Task: estimate the r2SCAN+rVV10 result for AgGa5O8 (F-43m, cubic).
Answer: E_f -1.8 eV/atom